Simulation summary

Within r2SCAN meta-GGA, MnBe2 (space group P63/mmc) is found to have a modulus of rigidity of 152 GPa and a Young's modulus of elasticity of 304 GPa.

AlOCl (aluminum oxychloride) (space group No. 59) was studied in r²SCAN+rVV10, where its modulus of rigidity equals 38 GPa and its Young's modulus of elasticity equals 93 GPa.

Within r2SCAN meta-GGA, Eu3BN3 (space group P4/mmm) is found to have a modulus of rigidity of 45 GPa and a Young's modulus of elasticity of 115 GPa.

Within r2SCAN meta-GGA, LiY2C (space group P-3m1) is found to have a modulus of rigidity of 25 GPa and a Young's modulus of elasticity of 61 GPa.

KY(CO3)2 (potassium yttrium carbonate) (space group No. 148) was studied in r²SCAN+rVV10, where its modulus of rigidity equals 21 GPa and its Young's modulus of elasticity equals 54 GPa.

Within r2SCAN meta-GGA, ZnB2O4 (zinc metaborate) (space group No. 82) is found to have a modulus of rigidity of 111.5 GPa and a Young's modulus of elasticity of 282 GPa.

CuLuGe (space group No. 186) (treated as non-magnetic) was studied in r2SCAN meta-GGA, where its modulus of rigidity equals 69 GPa and its Young's modulus of elasticity equals 169 GPa.

Zn2CuNi (space group No. 123) was studied in r2SCAN meta-GGA, where its modulus of rigidity equals 44.1 GPa and its Young's modulus of elasticity equals 120 GPa.

ZrPbTl2Se4 (space group No. 15) was studied in r²SCAN+rVV10, where its modulus of rigidity equals 24 GPa and its Young's modulus of elasticity equals 60 GPa.

Within r²SCAN+rVV10, TlHg2KAs2 (space group No. 11) is found to have a modulus of rigidity of 17.6 GPa and a Young's modulus of elasticity of 46.8 GPa.

Within DFT (PBE), NbMnP (space group Pnma) is found to have a modulus of rigidity of 112.5 GPa and a Young's modulus of elasticity of 287 GPa.

Within r²SCAN+U, KV(SO4)2 (space group R-3) is found to have a modulus of rigidity of 26 GPa and a Young's modulus of elasticity of 59 GPa.

GaCuMg (space group No. 74) was studied in r2SCAN meta-GGA, where its modulus of rigidity equals 48.7 GPa and its Young's modulus of elasticity equals 123 GPa.

Cu3BrCl2 (space group No. 156) was studied in r²SCAN+rVV10, where its modulus of rigidity equals 9 GPa and its Young's modulus of elasticity equals 25 GPa.

Within r2SCAN meta-GGA, In3Sc2 (space group No. 83) is found to have a modulus of rigidity of 41 GPa and a Young's modulus of elasticity of 102 GPa.

Within r2SCAN meta-GGA, In2Rh2MgCa (space group No. 11) (treated as non-magnetic) is found to have a modulus of rigidity of 23 GPa and a Young's modulus of elasticity of 63 GPa.

MnP-type ruthenium monophosphide was studied in DFT (PBE), where its modulus of rigidity equals 84 GPa and its Young's modulus of elasticity equals 222 GPa.

Within r2SCAN meta-GGA, SnMgLi2 (space group No. 216) is found to have a modulus of rigidity of 31 GPa and a Young's modulus of elasticity of 73 GPa.

PtRu8W (space group No. 38) was studied in r2SCAN meta-GGA, where its modulus of rigidity equals 184 GPa and its Young's modulus of elasticity equals 465 GPa.

Within r²SCAN+rVV10, MgAu6Sb (space group P4/mmm) is found to have a modulus of rigidity of 17 GPa.

Hf2Ge (space group No. 140) was studied in r2SCAN meta-GGA, where its modulus of rigidity equals 102 GPa and its Young's modulus of elasticity equals 247 GPa.

Within r2SCAN meta-GGA, Co2Ca2SiC (space group No. 71) is found to have a modulus of rigidity of 46 GPa and a Young's modulus of elasticity of 120 GPa.

Within r2SCAN meta-GGA, CoScGe (space group No. 62) is found to have a modulus of rigidity of 77 GPa and a Young's modulus of elasticity of 196 GPa.

Within r2SCAN meta-GGA, WN (tungsten mononitride) (space group No. 221) is found to have a modulus of rigidity of 245 GPa and a Young's modulus of elasticity of 603 GPa. As measured, WN (phase not stated) has a Young's modulus of 390 GPa (single crystal).